compound, space group, system, theory, remark, result
O9Pb3TiZr2, Cm, -, PBE, -, cell length a 10.26 Å; b 5.826 Å; c 7.172 Å; D_calc 7.715 g/cm³; mean nearest-neighbor separation 2.081 Å; interaxial angle β in the conventional cell 90.77 °
Al5As3PSb, R3m, -, PBE, -, elastic stiffness coefficient c13 32.45 GPa; elastic stiffness coefficient c33 132.6 GPa; elastic stiffness coefficient c44 33.32 GPa; Poisson's ratio (Hill) 0.255; Vickers hardness predicted by an empirical model 5.748 GPa; longitudinal sound speed in the polycrystalline material 5.738 km/s
Al3GaSb4, P-43m, -, r2SCAN, -, volume 29.3 Å³/atom
nickel (110), Fm-3m, 6.1 Å film, PBEsol, -, mean nearest-neighbor separation 2.366 Å; geometric slab thickness excluding atomic radii 4.708 Å; shortest nearest-neighbor distance 2.354 Å
Al4As3P, P-43m, -, PBE+D3(BJ), -, CBM effective mass 0.37 mₑ
WN, P63mc, "Ga substituting for W, 1 in 18", PBEsol, -, substitution energy E_sub 1.30 eV
Ca2SeTe, R3m, "(11-20) surface, 4.7 Å film", WC, -, ionization energy 5.33 eV
PdPtSi2, Pmn2_1, -, PBEsol, -, electronic density of states near the Fermi level (within about 0.2 eV) 0.256 states/eV per atom
AgAl3Cu4Pt2 (010), Cm, 8.4 Å film, PBEsol, doubtful: it includes the strain energy of another functional's geometry, specific surface energy 1.62 J/m²
CdI2-type magnesium iodide, -, "sheet, 1 layer", r2SCAN+D3(BJ), doubtful: it includes the strain energy of another functional's geometry, ΔHf -1.41 eV/atom
C4CaMg (010), Cm, 3.7 Å film, PBE, -, mean nearest-neighbor separation 1.605 Å; geometric slab thickness excluding atomic radii 2.121 Å; shortest nearest-neighbor distance 1.256 Å
Mo4S5SeTe2, P3m1, "neutral Se-on-S antisite (site 5 of 5), 36-atom cell", PBE+D3(BJ), -, average outward relaxation of the first-neighbor shell around the defect 0.040 Å; max. displacement of host atoms 0.045 Å
AlGa4P5, I-4m2, -, MACE-MPA-0+D3(BJ) (machine-learned potential), -, lowest optical phonon frequency at Γ (imaginary shown as negative) 72.29 cm⁻¹
antimony, -, "(11-20) film, about 9 Å thick, with Sn for the outermost Sb", PW91, -, work function 4.04 eV
GaInSe2, -, "neutral selenium vacancy (next to 1 Ga and 2 In) in a sheet, 48-atom cell", HSE03, doubtful, ionization energy 5.56 eV
HfZrH4, C2/m, "(010) surface, 3.5 Å film", LDA, doubtful: it includes the strain energy of another functional's geometry, specific surface energy 1.92 J/m²